First-principles data

We ran r2SCAN with HSE06 band edges on a substitutional Zr impurity at the Y site (Zr_Y) in yttrium oxyorthosilicate in P2₁/c, monoclinic (lattice site 4e (0.03, 0.13, 0.23), growth environment where the defect forms most readily) and found that its formation energy with Fermi level in mid gap is -0.30 eV.